compound	space group	system	theory	remark	result
PtInAl	F4̄3m	+1.2% isotropic strain within the (001) plane	PET-OMat-S (machine-learned potential)	-	energy relative to the unstrained structure 1.951 meV atom⁻¹; ⟨σ∥⟩ (tension positive) 1.341 GPa
Ba₂YGaTe₅	Cmc2₁	uniaxially strained by -1.2% along [001]	CHGNet 0.3.0+D3(BJ) (machine-learned potential)	-	energy relative to the unstrained structure 0.157 meV atom⁻¹; uniaxial stress (tension positive) -0.125 GPa
MoSSe	-	freestanding sheet, ε_biax = +4.8% in plane	revPBE	-	energy relative to the unstrained structure 56.59 meV atom⁻¹; mean in-plane stress (σxx + σyy)/2 (negative in compression) 5.735 N/m
WMoIr2Co4	Amm2	+2.4% shear strain between [001] and [100]	PET-OMat-S (machine-learned potential)	-	energy relative to the unstrained structure 2.825 meV atom⁻¹; shear stress τ 2.931 GPa
ordered Cd₀.₂₅Zn₀.₇₅S	P3m1	uniaxial strain ∥ [0001]: +2.4%, transverse dimensions constant	GGA-PBE	-	energy relative to the unstrained structure 4.809 meV atom⁻¹; uniaxial stress (tension positive) 2.912 GPa
ordered Sn₁.₅Ge₀.₅C	I4̄m2	uniaxially strained by +1.5% along [110]	RPBE	-	energy relative to the unstrained structure 1.274 meV atom⁻¹; uniaxial stress (tension positive) 1.431 GPa
WO₃ (tungsten trioxide)	Cmcm	+1.5% [001]/[100] shear strain	MACE-MPA-0 (machine-learned potential)	-	energy relative to the unstrained structure 0.638 meV atom⁻¹; shear stress τ 0.941 GPa
TiO₂ (titanium dioxide)	P6₂22	-4.5% equibiaxial strain in (112̄0), other strain components zero	SevenNet-0 (machine-learned potential)	-	energy relative to the unstrained structure 41.69 meV atom⁻¹; ⟨σ∥⟩ (tension positive) -7.811 GPa
GeSiCSn	Cm	+1.5% isotropic strain within the (001) plane	PET-MAD-S 1.6 (machine-learned potential)	-	energy relative to the unstrained structure 4.560 meV atom⁻¹; ⟨σ∥⟩ (tension positive) 2.579 GPa
Bi₆Te₅Se	P3m1	-1% isotropic strain within the (0001) plane	PBE+D3	doubtful: it includes the strain energy of another functional's geometry	energy relative to the unstrained structure 4.137 meV atom⁻¹
Fe₃CoNi₈	P2/m	+3% isotropic strain within the (010) plane	MACE-MPA-0 (machine-learned potential)	-	energy relative to the unstrained structure 14.80 meV atom⁻¹; ⟨σ∥⟩ (tension positive) 6.534 GPa
LaH2F	P6/mmm	+1% uniaxial strain along [11-20]	MS2	-	energy relative to the unstrained structure 0.495 meV atom⁻¹; uniaxial stress (tension positive) 1.032 GPa
YPbPS	P4/mmm	-1.2% isotropic strain within the (001) plane	GGA-PBE	-	energy relative to the unstrained structure 4.595 meV atom⁻¹; ⟨σ∥⟩ (tension positive) -2.460 GPa
ordered Zr₀.₅Ti₀.₅PtSi₂	Pm	-0.75% isotropic strain within the (010) plane	PET-MAD-S 1.6 (machine-learned potential)	-	energy relative to the unstrained structure 0.911 meV atom⁻¹; ⟨σ∥⟩ (tension positive) -1.240 GPa
Ag₄VO₄	I4̄	+1% isotropic strain within the (100) plane	GGA-PBEsol	-	energy relative to the unstrained structure 0.677 meV atom⁻¹; ⟨σ∥⟩ (tension positive) 0.913 GPa
GeSb₂Te₄ (GST124)	R3̄m	+1.5% equibiaxial strain in (101̄0), other strain components zero	GGA-PBE	-	energy relative to the unstrained structure 4.213 meV atom⁻¹; ⟨σ∥⟩ (tension positive) 1.462 GPa